Relaxed structures from a DFT study of Rh on Zn's site in MgZnO2 (Pmc21)

They can include metastable forms and reference structures, such as a clean host or a free molecule. Learned potentials proposed many of the starting structures, and made any amorphous part.

A periodic cell (Mg16O32RhZn15, charge +2, net moment 1 μB), relaxed in HSE06 with forces of up to 0.14 eV/Å left:
64
Lattice="-6.5291 5.614 5.1527 -6.5291 5.614 -5.1527 -6.5291 -5.614 5.1527" pbc="T T T"
Mg -6.517 4.593 -2.609
Mg -9.791 4.668 -2.555
O -4.902 3.748 -1.962
O -8.156 3.775 -1.98
O -9.78 6.533 -1.955
Mg -6.519 0.95 0.002
Mg -3.27 0.951 0.001
Zn -4.901 3.732 0.03
Zn -8.152 3.753 0.002
Mg -13.042 6.585 0.014
Mg -9.792 6.581 0.019
Zn -11.439 9.334 -0.014
Mg -13.057 0.945 0.111
Mg -9.761 0.928 0.099
Zn -11.433 3.768 0.09
O -8.14 1.873 0.587
O -4.895 1.851 0.599
O -13.084 4.696 0.571
O -9.791 4.695 0.597
O -6.526 4.717 0.618
O -11.419 7.474 0.613
O -13.067 10.29 0.601
O -11.391 1.856 0.838
Mg -9.784 -1.104 2.518
Zn -14.8 1.941 2.532
Zn -8.045 1.904 2.533
Mg -13.172 4.715 2.518
Mg -9.779 4.691 2.544
Mg -6.539 -0.958 2.612
Zn -4.891 1.863 2.577
Mg -16.36 4.664 2.617
Mg -6.545 4.656 2.601
Zn -14.688 7.506 2.599
Zn -11.437 7.474 2.592
Rh -11.345 1.858 2.906
O -9.726 0.804 3.094
O -13.031 0.99 3.079
O -11.53 3.759 3.077
O -8.151 -1.9 3.17
O -4.894 -1.872 3.205
O -6.521 0.913 3.197
O -8.201 3.74 3.17
O -4.924 3.739 3.165
O -14.717 3.762 3.179
O -13.073 6.535 3.186
O -9.8 6.521 3.185
O -16.334 6.55 3.235
O -11.372 1.863 4.974
Zn -8.184 -1.883 5.145
Mg -13.094 0.928 5.135
Mg -9.691 0.874 5.136
Zn -14.682 3.728 5.159
Zn -8.174 3.736 5.163
Zn -11.442 3.833 5.19
O -8.17 -3.757 5.741
O -16.325 4.656 5.731
O -9.798 -0.932 5.794
O -14.663 1.849 5.758
O -8.161 1.858 5.762
O -13.06 4.686 5.784
O -9.811 4.684 5.766
Zn -14.688 1.842 7.749
Zn -11.424 1.873 8.083
O -13.034 0.92 8.395

A periodic cell (Mg16O32RhZn15, charge +1, net moment 2 μB), relaxed in HSE06:
64
Lattice="-6.5291 5.614 5.1527 -6.5291 5.614 -5.1527 -6.5291 -5.614 5.1527" pbc="T T T"
Mg -6.544 4.571 -2.618
Mg -9.794 4.673 -2.555
O -8.181 3.735 -1.989
O -4.898 3.748 -1.977
O -9.816 6.54 -1.963
Mg -6.524 0.956 -0.01
Mg -3.273 0.956 -0.01
Zn -8.146 3.748 -0.009
Zn -4.899 3.749 0.013
Mg -13.056 6.589 0.004
Mg -9.799 6.589 0.005
Zn -11.428 9.339 -0.019
Mg -13.077 0.939 0.122
Mg -9.777 0.939 0.122
Zn -11.428 3.77 0.098
O -8.14 1.875 0.577
O -4.899 1.863 0.578
O -13.08 4.707 0.575
O -9.775 4.707 0.575
O -6.526 4.708 0.624
O -11.428 7.475 0.606
O -13.065 10.271 0.581
O -11.427 1.866 0.779
Mg -9.782 -1.043 2.535
Zn -14.779 1.904 2.542
Zn -8.076 1.904 2.542
Mg -13.107 4.704 2.534
Mg -9.748 4.704 2.534
Mg -6.532 -0.941 2.598
Zn -4.898 1.876 2.561
Mg -16.332 4.668 2.599
Mg -6.523 4.668 2.6
Zn -14.708 7.48 2.585
Zn -11.427 7.474 2.587
Rh -11.428 1.864 2.871
O -13.19 0.839 3.085
O -9.665 0.839 3.085
O -11.427 3.885 3.092
O -8.145 -1.88 3.164
O -4.898 -1.866 3.202
O -6.509 0.926 3.19
O -14.69 3.759 3.163
O -8.165 3.759 3.163
O -4.898 3.752 3.156
O -16.344 6.54 3.247
O -13.076 6.546 3.174
O -9.779 6.547 3.174
O -11.428 1.866 4.968
Zn -8.18 -1.866 5.143
Mg -13.129 0.904 5.073
Mg -9.726 0.904 5.073
Zn -14.671 3.735 5.149
Zn -8.184 3.735 5.148
Zn -11.428 3.842 5.123
O -8.186 -3.739 5.73
O -16.319 4.657 5.734
O -9.801 -0.906 5.777
O -14.673 1.856 5.75
O -8.182 1.856 5.751
O -13.053 4.697 5.773
O -9.802 4.697 5.773
Zn -14.676 1.866 7.738
Zn -11.428 1.878 8.089
O -13.04 0.926 8.4

A periodic cell (Mg16O32RhZn15, net moment 3 μB), relaxed in HSE06:
64
Lattice="-6.5291 5.614 5.1527 -6.5291 5.614 -5.1527 -6.5291 -5.614 5.1527" pbc="T T T"
Mg -6.55 4.627 -2.583
Mg -9.793 4.668 -2.574
O -8.18 3.738 -1.983
O -4.899 3.756 -1.993
O -9.814 6.537 -1.972
Mg -9.785 0.947 -0.027
Mg -6.531 0.958 -0.001
Mg -3.266 0.959 -0.001
Zn -8.167 3.745 0
Zn -4.899 3.746 -0.005
Zn -11.428 3.767 -0.023
Mg -9.799 6.578 -0.003
Zn -11.428 9.361 0.005
O -11.428 1.868 0.459
O -8.166 1.861 0.585
O -4.899 1.863 0.582
O -13.06 4.704 0.598
O -9.796 4.704 0.597
O -6.532 4.677 0.613
O -11.428 7.481 0.595
O -13.063 10.309 0.597
Mg -9.776 -0.987 2.569
Mg -6.533 -0.946 2.579
Zn -14.723 1.872 2.569
Rh -11.427 1.85 2.614
Zn -8.132 1.872 2.569
Zn -4.898 1.872 2.568
Mg -6.527 4.646 2.579
Mg -13.076 4.691 2.57
Mg -9.779 4.691 2.57
Zn -14.697 7.484 2.575
Zn -11.427 7.482 2.581
O -4.898 -1.857 3.139
O -8.146 -1.876 3.169
O -13.185 0.846 3.228
O -9.669 0.846 3.229
O -6.512 0.923 3.181
O -4.899 3.747 3.171
O -14.689 3.751 3.162
O -8.166 3.751 3.162
O -11.428 3.883 3.206
O -16.323 6.522 3.152
O -13.067 6.553 3.182
O -9.788 6.553 3.182
Mg -6.541 -4.667 5.127
Zn -14.685 3.745 5.15
Zn -8.17 3.745 5.15
Zn -8.159 -1.869 5.153
Mg -13.077 0.94 5.186
Mg -9.778 0.94 5.187
Mg -6.527 0.964 5.15
Zn -11.428 3.766 5.181
O -8.16 -3.753 5.737
O -14.701 1.87 5.746
O -11.428 1.862 5.72
O -8.154 1.87 5.746
O -16.322 4.695 5.75
O -9.795 -0.937 5.766
O -13.07 4.705 5.764
O -9.785 4.705 5.764
Mg -9.799 -0.968 7.732
Zn -14.687 1.87 7.728
Zn -11.428 1.87 7.731
O -13.061 0.908 8.305

A periodic cell (Mg16O32RhZn15, charge -3), relaxed in HSE06 with forces of up to 0.11 eV/Å left:
64
Lattice="-6.5291 5.614 5.1527 -6.5291 5.614 -5.1527 -6.5291 -5.614 5.1527" pbc="T T T"
Mg -6.566 4.615 -2.564
Mg -9.818 4.693 -2.54
O -4.939 3.643 -2.018
O -8.217 3.728 -1.971
O -9.875 6.575 -1.979
Mg -6.528 0.895 -0.015
Mg -3.284 0.927 -0.035
Zn -8.161 3.727 0.015
Zn -4.891 3.743 -0.037
Mg -9.796 6.586 -0.023
Zn -11.483 9.347 -0.025
Mg -13.092 0.929 0.11
Mg -9.806 0.946 0.119
Zn -11.43 3.739 0.123
O -11.457 1.853 0.357
O -4.909 1.85 0.544
O -13.137 4.731 0.529
O -8.121 1.842 0.57
O -9.761 4.74 0.571
O -6.508 4.693 0.56
O -11.46 7.449 0.56
O -13.095 10.248 0.625
Mg -9.816 -1.146 2.507
Zn -4.956 1.876 2.535
Mg -13.2 4.721 2.488
Mg -6.44 4.746 2.522
Mg -6.551 -0.944 2.579
Zn -14.716 1.862 2.567
Zn -8.31 1.962 2.595
Mg -9.75 4.592 2.567
Zn -11.463 7.365 2.555
Zn -14.767 7.491 2.586
Rh -10.772 2.255 2.998
O -8.146 -1.952 3.125
O -6.572 0.955 3.13
O -14.745 3.752 3.149
O -4.889 3.751 3.144
O -11.553 4.171 3.099
O -9.783 6.528 3.149
O -4.915 -1.777 3.233
O -9.604 0.551 3.218
O -13.301 0.784 3.189
O -7.995 3.887 3.155
O -13.138 6.561 3.171
O -16.302 6.498 3.273
Zn -8.217 -1.865 5.099
Mg -13.019 0.977 5.073
Mg -9.879 1.008 5.112
Mg -6.587 0.975 5.086
Zn -11.333 3.584 5.055
Zn -14.645 3.73 5.131
Zn -8.252 3.71 5.091
O -8.224 -3.735 5.726
O -14.688 1.852 5.724
O -16.335 4.616 5.708
O -9.821 -0.926 5.779
O -8.185 1.844 5.769
O -13.032 4.649 5.761
O -9.799 4.726 5.81
O -11.499 1.758 6.021
Mg -9.817 -0.929 7.74
Zn -14.65 1.792 7.707
Zn -11.438 1.906 7.968
O -13.09 0.904 8.432

A periodic cell (Mg16O32RhZn15, charge -2, net moment 1 μB), relaxed in HSE06:
64
Lattice="-6.5291 5.614 5.1527 -6.5291 5.614 -5.1527 -6.5291 -5.614 5.1527" pbc="T T T"
Mg -6.56 4.631 -2.563
O -8.206 3.722 -1.991
O -4.924 3.683 -2.009
O -9.865 6.558 -1.99
Mg -6.534 0.91 -0.018
Mg -3.289 0.924 -0.028
Mg -9.807 0.952 0.05
Zn -8.166 3.736 -0.009
Zn -4.903 3.734 -0.025
Mg -9.803 6.584 -0.031
Zn -11.462 9.354 -0.011
Mg -13.096 0.933 0.07
Zn -11.43 3.743 0.06
O -11.459 1.856 0.29
O -8.138 1.849 0.56
O -4.914 1.844 0.553
O -13.114 4.723 0.557
O -9.773 4.732 0.57
O -6.522 4.68 0.583
O -11.457 7.459 0.563
O -13.082 10.266 0.622
Mg -9.805 -1.084 2.536
Zn -4.944 1.869 2.543
Mg -9.749 4.629 2.549
Mg -13.156 4.704 2.518
Mg -6.474 4.703 2.545
Mg -6.553 -0.942 2.577
Mg -3.281 -0.932 2.59
Zn -14.707 1.852 2.571
Zn -8.252 1.944 2.559
Zn -11.452 7.411 2.555
Zn -14.74 7.48 2.574
Rh -10.853 2.198 2.968
O -8.153 -1.923 3.144
O -6.569 0.95 3.138
O -4.914 -1.786 3.191
O -13.278 0.795 3.214
O -14.724 3.747 3.153
O -4.896 3.744 3.156
O -8.053 3.832 3.167
O -11.507 4.091 3.169
O -16.298 6.49 3.216
O -9.795 6.529 3.155
O -13.108 6.551 3.166
O -9.6 0.647 3.255
Zn -8.198 -1.875 5.123
Mg -13.046 0.962 5.11
Mg -6.579 0.97 5.101
Zn -11.395 3.616 5.136
Zn -14.669 3.731 5.137
Zn -8.206 3.73 5.125
Mg -9.874 0.977 5.182
O -8.22 -3.749 5.729
O -14.705 1.858 5.733
O -8.191 1.856 5.749
O -16.332 4.651 5.73
O -9.821 -0.939 5.775
O -13.053 4.663 5.759
O -9.806 4.694 5.777
O -11.497 1.794 5.983
Mg -9.811 -0.958 7.736
Zn -14.673 1.821 7.713
Zn -11.452 1.887 7.953
O -13.113 0.888 8.393

A periodic cell (Mg16O32RhZn15, charge +2, net moment 3 μB), relaxed in HSE06:
64
Lattice="-6.5291 5.614 5.1527 -6.5291 5.614 -5.1527 -6.5291 -5.614 5.1527" pbc="T T T"
Mg -6.541 4.558 -2.61
Mg -9.792 4.665 -2.545
O -8.175 3.739 -1.977
O -4.9 3.753 -1.96
O -9.805 6.529 -1.948
Mg -6.519 0.948 0
Mg -3.275 0.952 0.002
Zn -8.145 3.744 -0.001
Zn -4.901 3.732 0.029
Mg -13.049 6.584 0.021
Mg -9.798 6.586 0.022
Zn -11.429 9.329 -0.014
Mg -13.094 0.921 0.125
Mg -9.756 0.922 0.104
Zn -11.423 3.802 0.103
O -8.142 1.867 0.589
O -4.899 1.853 0.598
O -13.08 4.696 0.587
O -9.773 4.699 0.593
O -6.524 4.707 0.63
O -11.424 7.473 0.621
O -13.063 10.27 0.597
O -11.424 1.853 0.883
Mg -9.784 -1.084 2.533
Zn -14.813 1.924 2.541
Zn -8.014 1.934 2.534
Mg -13.121 4.702 2.54
Mg -9.744 4.704 2.546
Mg -6.53 -0.952 2.607
Zn -4.892 1.868 2.578
Mg -16.339 4.662 2.607
Mg -6.52 4.668 2.609
Zn -14.696 7.483 2.597
Zn -11.429 7.473 2.6
Rh -11.385 1.81 2.877
O -13.15 0.885 3.067
O -9.694 0.869 3.057
O -11.438 3.821 3.079
O -8.147 -1.879 3.174
O -4.896 -1.873 3.226
O -6.513 0.913 3.204
O -4.901 3.745 3.165
O -14.696 3.759 3.176
O -8.166 3.758 3.176
O -16.347 6.543 3.247
O -13.072 6.536 3.185
O -9.785 6.538 3.187
O -11.423 1.853 4.888
Mg -13.145 0.89 5.09
Mg -9.707 0.889 5.113
Zn -11.426 3.862 5.132
Zn -8.18 -1.875 5.15
Zn -14.676 3.729 5.158
Zn -8.175 3.733 5.161
O -8.183 -3.745 5.741
O -16.32 4.66 5.745
O -9.802 -0.91 5.779
O -14.667 1.852 5.763
O -8.181 1.852 5.758
O -13.048 4.68 5.778
O -9.805 4.682 5.778
Zn -14.682 1.861 7.754
Zn -11.43 1.877 8.109
O -13.036 0.927 8.416

A periodic cell (Mg16O32RhZn15, charge +2, net moment 1 μB), relaxed in HSE06 with forces of up to 0.12 eV/Å left:
64
Lattice="-6.5291 5.614 5.1527 -6.5291 5.614 -5.1527 -6.5291 -5.614 5.1527" pbc="T T T"
Mg -6.509 4.553 -2.619
Mg -9.784 4.669 -2.551
O -4.901 3.718 -1.956
O -8.157 3.761 -1.98
O -9.772 6.537 -1.958
Mg -6.529 0.957 0.004
Mg -3.262 0.959 0.003
Zn -8.149 3.747 0.001
Zn -4.899 3.722 0.033
Mg -13.054 6.588 0.012
Mg -9.787 6.586 0.014
Zn -11.434 9.324 -0.018
Mg -13.057 0.937 0.114
Mg -9.778 0.929 0.11
Zn -11.429 3.787 0.087
O -4.896 1.842 0.603
O -8.155 1.869 0.598
O -13.084 4.702 0.572
O -9.779 4.703 0.587
O -6.522 4.704 0.629
O -11.421 7.464 0.612
O -13.063 10.276 0.59
O -11.409 1.882 0.832
Mg -9.802 -1.109 2.517
Zn -14.775 1.923 2.54
Zn -8.074 1.901 2.542
Mg -13.151 4.724 2.519
Mg -9.754 4.712 2.534
Mg -6.542 -0.952 2.61
Zn -4.894 1.855 2.579
Mg -6.534 4.65 2.61
Mg -16.346 4.656 2.619
Zn -14.702 7.496 2.595
Zn -11.432 7.455 2.593
Rh -11.377 1.904 2.898
O -9.816 0.802 3.084
O -12.981 0.907 3.075
O -11.482 3.822 3.08
O -8.157 -1.885 3.172
O -4.895 -1.864 3.202
O -6.54 0.919 3.196
O -14.691 3.749 3.176
O -8.197 3.737 3.171
O -4.911 3.73 3.164
O -16.34 6.543 3.242
O -13.081 6.542 3.187
O -9.781 6.534 3.186
O -11.397 1.895 4.968
Zn -8.182 -1.879 5.148
Mg -13.091 0.908 5.132
Mg -9.725 0.879 5.129
Zn -14.675 3.73 5.16
Zn -8.18 3.732 5.163
Zn -11.434 3.865 5.185
O -16.325 4.651 5.728
O -8.16 -3.753 5.752
O -9.802 -0.929 5.795
O -14.654 1.847 5.753
O -8.182 1.851 5.755
O -13.063 4.695 5.784
O -9.799 4.696 5.774
Zn -14.677 1.857 7.746
Zn -11.424 1.879 8.095
O -13.034 0.92 8.397

A periodic cell (Mg16O32RhZn15, charge +3), relaxed in DD-RSH-CAM with forces of up to 0.16 eV/Å left:
64
Lattice="-6.5291 5.614 5.1527 -6.5291 5.614 -5.1527 -6.5291 -5.614 5.1527" pbc="T T T"
Mg -6.517 4.513 -2.638
Mg -9.782 4.668 -2.548
O -4.896 3.744 -1.961
O -8.154 3.759 -1.986
O -9.785 6.525 -1.948
Mg -6.514 0.939 -0.005
Mg -3.278 0.939 -0.005
Zn -8.141 3.745 -0.011
Zn -4.897 3.722 0.038
Mg -13.051 6.575 0.019
Mg -9.8 6.576 0.019
Zn -11.425 9.328 -0.023
Mg -13.089 0.924 0.103
Mg -9.761 0.923 0.102
Zn -11.426 3.797 0.083
O -4.896 1.839 0.602
O -8.14 1.86 0.586
O -13.075 4.691 0.592
O -9.776 4.691 0.592
O -6.523 4.708 0.629
O -11.426 7.467 0.609
O -13.057 10.283 0.598
O -11.425 1.847 0.873
Mg -9.805 -1.099 2.515
Zn -14.888 1.973 2.501
Zn -7.963 1.973 2.501
Mg -13.164 4.715 2.516
Mg -9.687 4.716 2.516
Mg -6.54 -0.946 2.604
Zn -4.896 1.857 2.583
Mg -16.348 4.679 2.61
Mg -6.504 4.679 2.61
Zn -14.687 7.484 2.606
Zn -11.426 7.46 2.587
Rh -11.428 1.85 2.899
O -11.425 3.64 3.03
O -12.97 0.954 3.064
O -9.882 0.956 3.065
O -8.168 -1.854 3.166
O -4.897 -1.861 3.206
O -6.537 0.912 3.204
O -4.897 3.74 3.158
O -14.697 3.761 3.174
O -8.154 3.761 3.174
O -13.058 6.513 3.185
O -9.793 6.513 3.185
O -16.336 6.549 3.25
O -11.425 1.863 4.938
Zn -8.181 -1.869 5.142
Mg -13.123 0.904 5.17
Mg -9.728 0.904 5.171
Zn -14.688 3.731 5.167
Zn -8.164 3.731 5.167
Zn -11.426 3.814 5.258
O -8.182 -3.754 5.739
O -9.799 -0.907 5.782
O -14.674 1.849 5.758
O -8.177 1.849 5.758
O -16.323 4.669 5.751
O -13.049 4.676 5.771
O -9.802 4.676 5.771
Zn -14.693 1.87 7.758
Zn -11.425 1.88 8.139
O -13.044 0.935 8.403

A periodic cell (Mg16O32RhZn15, charge +2, net moment 1 μB), relaxed in DD-RSH-CAM with forces of up to 0.15 eV/Å left:
64
Lattice="-6.5291 5.614 5.1527 -6.5291 5.614 -5.1527 -6.5291 -5.614 5.1527" pbc="T T T"
Mg -6.512 4.574 -2.613
Mg -9.789 4.674 -2.554
O -4.901 3.735 -1.966
O -8.156 3.774 -1.983
O -9.774 6.535 -1.955
Mg -6.522 0.948 0.002
Mg -3.268 0.949 0.003
Zn -8.151 3.749 0.003
Zn -4.899 3.728 0.03
Mg -13.049 6.577 0.012
Mg -9.786 6.575 0.014
Zn -11.435 9.328 -0.017
Mg -13.067 0.928 0.12
Mg -9.761 0.916 0.113
Zn -11.432 3.789 0.103
O -4.896 1.844 0.598
O -8.143 1.865 0.593
O -13.089 4.701 0.584
O -9.782 4.7 0.604
O -6.523 4.718 0.62
O -11.419 7.46 0.605
O -13.065 10.279 0.606
O -11.399 1.861 0.829
Mg -9.792 -1.096 2.524
Zn -14.789 1.939 2.537
Zn -8.06 1.896 2.54
Mg -13.166 4.724 2.524
Mg -9.761 4.713 2.541
Mg -6.538 -0.951 2.61
Zn -4.893 1.86 2.581
Mg -16.357 4.671 2.613
Mg -6.539 4.661 2.602
Zn -14.698 7.5 2.599
Zn -11.435 7.462 2.59
Rh -11.358 1.885 2.886
O -9.783 0.804 3.083
O -12.984 0.966 3.07
O -11.518 3.777 3.062
O -8.153 -1.887 3.167
O -4.894 -1.861 3.216
O -6.529 0.914 3.2
O -8.199 3.741 3.166
O -4.919 3.743 3.16
O -14.712 3.765 3.174
O -13.078 6.537 3.189
O -9.791 6.528 3.19
O -16.334 6.544 3.256
O -11.38 1.877 4.937
Zn -8.182 -1.881 5.146
Mg -13.088 0.918 5.119
Mg -9.708 0.872 5.111
Zn -14.681 3.731 5.161
Zn -8.178 3.733 5.165
Zn -11.441 3.844 5.17
O -8.169 -3.759 5.748
O -14.652 1.842 5.748
O -16.326 4.649 5.742
O -9.8 -0.923 5.792
O -8.176 1.846 5.752
O -13.059 4.688 5.784
O -9.811 4.687 5.769
Zn -14.679 1.85 7.749
Zn -11.423 1.877 8.138
O -13.037 0.917 8.412

A periodic cell (Mg16O32RhZn15, charge +1, net moment 2 μB), relaxed in DD-RSH-CAM with forces of up to 0.11 eV/Å left:
64
Lattice="-6.5291 5.614 5.1527 -6.5291 5.614 -5.1527 -6.5291 -5.614 5.1527" pbc="T T T"
Mg -6.546 4.578 -2.614
Mg -9.797 4.675 -2.557
O -8.183 3.739 -1.991
O -4.898 3.753 -1.983
O -9.816 6.536 -1.96
Mg -6.524 0.952 -0.008
Mg -3.274 0.953 -0.008
Zn -8.147 3.747 -0.007
Zn -4.899 3.751 0.011
Mg -13.057 6.582 0.003
Mg -9.798 6.582 0.003
Zn -11.428 9.339 -0.016
Mg -13.084 0.929 0.125
Mg -9.771 0.928 0.125
Zn -11.428 3.781 0.11
O -8.139 1.869 0.578
O -4.899 1.861 0.576
O -13.082 4.71 0.586
O -9.773 4.71 0.586
O -6.526 4.715 0.622
O -11.428 7.468 0.599
O -13.068 10.27 0.591
O -11.427 1.859 0.781
Mg -9.78 -1.036 2.539
Zn -14.775 1.899 2.545
Zn -8.079 1.899 2.545
Mg -13.109 4.713 2.539
Mg -9.746 4.713 2.538
Mg -6.529 -0.939 2.596
Zn -4.898 1.876 2.564
Mg -16.333 4.674 2.596
Mg -6.522 4.674 2.596
Zn -14.709 7.48 2.586
Zn -11.428 7.474 2.585
Rh -11.428 1.868 2.86
O -13.182 0.839 3.086
O -9.672 0.839 3.086
O -11.428 3.89 3.078
O -8.143 -1.875 3.161
O -4.898 -1.864 3.213
O -6.509 0.922 3.192
O -14.693 3.764 3.158
O -8.162 3.764 3.158
O -4.898 3.759 3.153
O -13.076 6.548 3.181
O -9.779 6.548 3.181
O -16.343 6.538 3.259
O -11.427 1.863 4.926
Zn -8.179 -1.867 5.146
Mg -13.127 0.901 5.059
Mg -9.728 0.901 5.06
Zn -14.671 3.735 5.148
Zn -8.184 3.735 5.148
Zn -11.428 3.842 5.101
O -8.188 -3.745 5.73
O -14.669 1.849 5.743
O -8.186 1.849 5.743
O -16.317 4.656 5.744
O -9.8 -0.899 5.775
O -13.048 4.695 5.773
O -9.807 4.695 5.772
Zn -14.676 1.866 7.738
Zn -11.428 1.876 8.118
O -13.042 0.924 8.411

A periodic cell (Mg16O32RhZn15, net moment 3 μB), relaxed in DD-RSH-CAM:
64
Lattice="-6.5291 5.614 5.1527 -6.5291 5.614 -5.1527 -6.5291 -5.614 5.1527" pbc="T T T"
Mg -6.552 4.635 -2.58
Mg -9.793 4.674 -2.575
O -8.181 3.744 -1.986
O -4.899 3.763 -1.997
O -9.815 6.535 -1.966
Mg -9.785 0.939 -0.033
Mg -6.532 0.954 0
Mg -3.265 0.954 0
Zn -8.169 3.743 0.002
Zn -4.899 3.746 -0.004
Zn -11.428 3.764 -0.028
Mg -9.8 6.571 -0.001
Zn -11.428 9.36 0.007
O -11.427 1.859 0.447
O -8.168 1.854 0.583
O -4.899 1.858 0.58
O -13.058 4.703 0.604
O -9.798 4.703 0.604
O -6.533 4.676 0.617
O -11.428 7.475 0.592
O -13.064 10.309 0.602
Mg -9.774 -0.979 2.573
Mg -6.532 -0.941 2.578
Zn -14.721 1.866 2.574
Rh -11.427 1.863 2.602
Zn -8.133 1.866 2.574
Zn -4.898 1.872 2.571
Mg -13.075 4.701 2.574
Mg -9.78 4.701 2.574
Mg -6.528 4.651 2.577
Zn -14.697 7.486 2.574
Zn -11.427 7.484 2.582
O -4.898 -1.853 3.132
O -8.145 -1.871 3.167
O -13.178 0.846 3.233
O -9.676 0.846 3.233
O -6.511 0.921 3.186
O -14.688 3.756 3.158
O -8.167 3.756 3.158
O -4.898 3.754 3.168
O -11.427 3.895 3.205
O -16.322 6.52 3.152
O -13.068 6.556 3.187
O -9.787 6.556 3.187
Mg -6.541 -4.675 5.12
Zn -8.157 -1.871 5.155
Mg -13.08 0.931 5.184
Mg -9.775 0.931 5.184
Mg -6.526 0.957 5.151
Zn -14.685 3.744 5.15
Zn -8.17 3.744 5.15
Zn -11.428 3.771 5.182
O -8.158 -3.76 5.736
O -14.702 1.863 5.742
O -11.428 1.857 5.708
O -8.153 1.863 5.742
O -9.793 -0.938 5.77
O -16.321 4.695 5.755
O -13.071 4.707 5.768
O -9.784 4.707 5.768
Mg -9.798 -0.963 7.73
Zn -14.687 1.872 7.727
Zn -11.428 1.868 7.727
O -13.062 0.907 8.305

A periodic cell (Mg16O32RhZn15, charge -2, net moment 1 μB), relaxed in DD-RSH-CAM:
64
Lattice="-6.5291 5.614 5.1527 -6.5291 5.614 -5.1527 -6.5291 -5.614 5.1527" pbc="T T T"
Mg -6.566 4.646 -2.562
O -8.208 3.722 -1.994
O -4.922 3.697 -2.014
O -9.863 6.566 -1.993
Mg -9.801 0.943 0.012
Mg -6.534 0.913 -0.025
Mg -3.287 0.919 -0.023
Zn -8.163 3.742 -0.012
Zn -4.907 3.732 -0.026
Zn -11.427 3.754 0.027
Mg -9.801 6.577 -0.04
Zn -11.457 9.355 0
O -11.463 1.852 0.083
O -8.142 1.844 0.552
O -4.913 1.84 0.552
O -13.103 4.716 0.574
O -9.776 4.732 0.574
O -6.519 4.663 0.603
O -11.455 7.454 0.561
O -13.079 10.28 0.622
Mg -9.801 -1.057 2.55
Zn -4.941 1.871 2.547
Mg -13.137 4.709 2.534
Mg -6.486 4.682 2.55
Mg -6.56 -0.927 2.572
Mg -3.274 -0.918 2.585
Zn -14.692 1.847 2.575
Zn -8.239 1.926 2.556
Mg -9.76 4.639 2.553
Zn -11.448 7.422 2.555
Zn -14.729 7.481 2.571
Rh -10.838 2.201 2.994
O -8.154 -1.914 3.149
O -6.565 0.954 3.147
O -14.714 3.748 3.148
O -4.916 -1.756 3.159
O -4.894 3.748 3.164
O -8.066 3.82 3.167
O -11.503 4.082 3.215
O -16.276 6.471 3.184
O -9.802 6.532 3.165
O -13.1 6.556 3.168
O -9.591 0.659 3.284
O -13.329 0.762 3.285
Zn -8.188 -1.879 5.131
Mg -6.576 0.958 5.106
Zn -14.685 3.734 5.136
Zn -8.198 3.727 5.129
Mg -6.575 -4.693 5.153
Mg -13.055 0.95 5.16
Mg -9.865 0.958 5.214
Zn -11.417 3.644 5.187
O -8.205 -3.762 5.726
O -14.721 1.866 5.738
O -8.183 1.852 5.748
O -16.336 4.661 5.745
O -9.818 -0.956 5.777
O -13.074 4.678 5.764
O -9.798 4.693 5.779
O -11.487 1.806 5.99
Mg -9.806 -0.97 7.728
Zn -14.695 1.832 7.712
Zn -11.452 1.882 7.997
O -13.141 0.869 8.341

A periodic cell (Mg16O32RhZn15, charge -3), relaxed in DD-RSH-CAM:
64
Lattice="-6.5291 5.614 5.1527 -6.5291 5.614 -5.1527 -6.5291 -5.614 5.1527" pbc="T T T"
Mg -6.576 4.629 -2.569
Mg -9.809 4.699 -2.544
O -8.217 3.72 -1.975
O -4.935 3.666 -2.028
O -9.872 6.575 -1.985
Mg -6.531 0.901 -0.019
Mg -3.284 0.923 -0.024
Zn -8.163 3.733 0.011
Zn -4.897 3.738 -0.043
Mg -9.796 6.579 -0.035
Zn -11.476 9.352 -0.012
Mg -9.804 0.942 0.061
O -11.466 1.847 0.125
Zn -11.429 3.748 0.088
O -4.911 1.845 0.546
O -8.132 1.837 0.558
O -13.125 4.724 0.555
O -9.768 4.741 0.578
O -6.506 4.67 0.582
O -11.456 7.448 0.558
O -13.092 10.264 0.621
Mg -9.813 -1.094 2.525
Zn -4.949 1.876 2.541
Mg -13.172 4.719 2.513
Mg -6.45 4.718 2.529
Mg -6.555 -0.935 2.573
Zn -14.698 1.854 2.569
Zn -8.287 1.939 2.589
Mg -9.758 4.607 2.573
Zn -11.457 7.384 2.556
Zn -14.745 7.485 2.583
Rh -10.747 2.269 3.049
O -8.153 -1.935 3.13
O -6.561 0.953 3.143
O -14.732 3.751 3.144
O -8.007 3.869 3.149
O -11.54 4.156 3.149
O -4.916 -1.755 3.201
O -4.885 3.753 3.153
O -16.278 6.475 3.227
O -9.792 6.533 3.166
O -13.12 6.559 3.175
O -9.594 0.581 3.265
O -13.358 0.743 3.27
Zn -8.203 -1.867 5.108
Mg -13.037 0.957 5.131
Mg -6.581 0.96 5.096
Zn -11.359 3.62 5.107
Zn -14.666 3.733 5.131
Zn -8.25 3.705 5.088
Mg -6.577 -4.7 5.178
Mg -9.869 0.994 5.157
O -8.208 -3.748 5.723
O -14.71 1.862 5.73
O -16.339 4.637 5.726
O -9.821 -0.947 5.779
O -8.17 1.843 5.768
O -13.059 4.664 5.766
O -9.789 4.727 5.813
O -11.497 1.78 6.021
Mg -9.809 -0.948 7.728
Zn -14.68 1.812 7.706
Zn -11.443 1.894 8.011
O -13.126 0.883 8.369
